La6RuGa2 [P-62m] by r²SCAN -> shear modulus 13.5 GPa, Young's modulus 37.2 GPa, Poisson ratio 0.37, density 6.80 g/cm³, hydrostatic bulk modulus 49.4 GPa, universal anisotropy index 0.18
Cu₂Sr₃Si₃ [Cmcm] by r²SCAN -> states at the Fermi level per eV per atom of its element (Sr 4d) 0.46, states at the Fermi level per eV per atom of its element (Cu 3d) 0.14, states at the Fermi level per eV per atom of its element (Si 3p) 0.68
Mg2Ag4Sn [Immm] by r²SCAN -> elastic constant (C44) 22.2 GPa, elastic constant (C55) 22.8 GPa, elastic constant (C66) 34.6 GPa
Sn₃InIr₂Ca₂ [Cm] by r²SCAN -> mean Bader basin volume (Ca) 13.9 Å³, mean Bader basin volume (Ir) 26.8 Å³, mean Bader basin volume (In) 23.2 Å³, mean Bader basin volume (Sn) 24.5 Å³
CaLaAgS3 [Cmcm] by r²SCAN -> electron density of states mass 1.5 m_e, effective density of conduction states at 300 K 4.8e+19 per cm³, distance to the next conduction band 0.07 eV, hole mass 1.6 m_e, hole density of states mass 1.7 m_e, effective density of valence states at 300 K 5.6e+19 per cm³
C₁₃H₁₀N₂O₂ [P1̄] by r2SCAN+rVV10 shifted to the HSE06 gap -> onset of direct absorption at 1 per μm 4.01 eV, computed onset above band gap 0.03 eV, onset of direct absorption at 10 per μm 4.91 eV, direct absorption at 589 nm 0.00 per μm, efficiency of an ideal solar cell 0.5 μm thick by direct absorption 0.0 %
FeNi2Pt8 [C2/m] by r²SCAN -> nearest neighbours (Ni–Pt) 2.64 Å, nearest neighbours (Fe–Pt) 2.68 Å
NiY₂Ge [P2₁/m] by r²SCAN -> colour CIELAB (L*) 77, colour CIELAB (a*) -4, colour CIELAB (b*) 8, colour CIELAB (C*) 8
Au₂AgPd₃ [Cmmm] by r²SCAN -> states at Fermi level with spin-orbit coupling 0.48 per eV per atom
WAlAcO₆ [P3̄1c] by r²SCAN -> energy above hull 42 meV/atom, cohesive energy 6.66 eV/atom, density 7.37 g/cm³, formation energy with spin-orbit coupling -3.084 eV/atom
Y2ZnGa [P4/mmm] by r²SCAN -> plasma frequency 4.19 eV, rms Fermi velocity 4.80 ×10⁵ m/s, resistivity times mean free path 15.1 ×10⁻¹⁶ Ω m², lowest plasma frequency 4.16 eV, highest plasma frequency 4.23 eV, resistivity times mean free path along best axis 15.1 ×10⁻¹⁶ Ω m²
silicon dioxide [Pmmn] by r2SCAN shifted to the HSE06 gap -> refractive index at long wavelengths 1.38, electronic permittivity 1.91, refractive index at 589 nm 1.39, birefringence at long wavelengths 0.001, birefringence at 589 nm 0.001, Abbe number 87 [lab value: SiO2 (phase not stated): electronic permittivity = 2.37; SiO2 (quartz, P3121): refractive index = 1.54 (natural), size of the birefringence = 0.0091 (single crystal, at 589 nm, positive uniaxial)]
NbHf₅ [P6̄2m] by r²SCAN -> states at Fermi level with spin-orbit coupling 1.13 per eV per atom, cohesive energy with spin-orbit coupling 5.99 eV/atom
AgCuBr4 [C2/c] by HSE -> sizes of the largest moments within atomic spheres (Cu) 0.56 μB, sizes of the largest moments within atomic spheres (Ag) 0.29 μB, sizes of the largest moments within atomic spheres (Br) 0.20 μB
RuY₆Te₂ [P6̄2m] by r2SCAN+rVV10 -> mean Bader basin volume (Y) 20.1 Å³, mean Bader basin volume (Ru) 40.3 Å³, mean Bader basin volume (Te) 39.6 Å³
MgPt3Sn5 [C2/c] by r²SCAN -> mean Bader charge (Mg) 1.61 e, mean Bader charge (Pt) -1.54 e, mean Bader charge (Sn) 0.60 e
CuNiP2O7 [C2] by r2SCAN+U -> electrons per atom (filled shells, O 2p) 5.1, band centre from the valence band top (filled shells, O 2p) -3.39 eV
Al₆Ag₄Ca [P6̄m2] by r²SCAN -> unscreened plasma energy of free electrons 4.73 eV, least unscreened plasma energy over polarisations 4.15 eV, lowest plasmon 12.87 eV, plasmonic quality −ε1/ε2 at 633 nm 0.60, sunlight absorbed by an opaque piece 29 %, daylight through a 10 nm film 21 %
PdCuTe₃ [P2₁/m] by r2SCAN+rVV10 -> volume 25 Å³/atom
Tl₃AgSe₂O₈ [P3̄m1] by r2SCAN shifted to the HSE06 gap -> onset of direct absorption at 1 per μm 4.46 eV, computed onset above band gap 0.35 eV, onset of direct absorption at 10 per μm 4.57 eV, direct absorption at 589 nm 0.00 per μm, efficiency of an ideal solar cell 0.5 μm thick by direct absorption 0.0 %
PdIn6Ge2 [P-62m] by r²SCAN -> colour CIELAB (L*) 91, colour CIELAB (a*) -1, colour CIELAB (b*) 0.00, colour CIELAB (C*) 1
SrFeSe₂O₈ [P1̄] by r2SCAN+U -> hole mass (along [110]) 7.4 m_e
Ti4VRu3 [Pmmm] by r2SCAN+SOC -> orbital moments (spins along a, V) -0.018 μB, orbital moments (spins along b, V) -0.019 μB
ZrMnSrN₃ [P2₁/m] by r2SCAN shifted to the HSE06 gap -> refractive index at 589 nm (at 27° from a) 2.56, refractive index at 589 nm (at 41° from c) 3.86, refractive index at 589 nm (along b) 4.25
ordered RhZn₂Ge₀.₅Si₀.₅ [P6̄m2] by r²SCAN -> reflectance (450 nm) 54 %, reflectance (550 nm) 46 %, reflectance (633 nm) 45 %, reflectance (650 nm) 45 %
Fe₃Sr₄O₁₀ [P1̄] by r2SCAN+U -> magnetic moment 0.5 μB/atom
BaMnS3 [P63/mmc] by r²SCAN -> electron density of states mass 0.73 m_e, effective density of conduction states at 300 K 1.6e+19 per cm³, distance to the next conduction band of its spin 0.18 eV, hole mass 0.73 m_e, hole density of states mass 0.75 m_e, effective density of valence states at 300 K 1.6e+19 per cm³
C6H13N3O11P2Zn2 [P-1] by r2SCAN+rVV10 -> electron effective mass 48.00 m_e
ZrTi2Ru [P4/mmm] by r²SCAN -> mean interband ε2 from 800 to 2500 nm 37
orthorhombic dichromium boride by r²SCAN -> largest spin moment within a sphere 1.15 μB, mean spin splitting in the top 1 eV of filled states 0.044 eV, mean spin splitting in the bottom 1 eV of empty states 0.066 eV, largest spin polarisation of a current 37 %, best other order less best altermagnet 11 meV per magnetic atom
Pd₂CuKF₈ [P1̄] by r2SCAN shifted to the HSE06 gap -> onset of direct absorption at 10 per μm 1.96 eV, efficiency of an ideal solar cell 0.5 μm thick by direct absorption 18.8 %
C13H19AlCl2N2 [C2/c] by r2SCAN+rVV10 -> electrons per atom (filled shells, C 2p) 2.9, band centre from the valence band top (filled shells, C 2p) -4.54 eV, electrons per atom (filled shells, Cl 3p) 5.5, band centre from the valence band top (filled shells, Cl 3p) -2.55 eV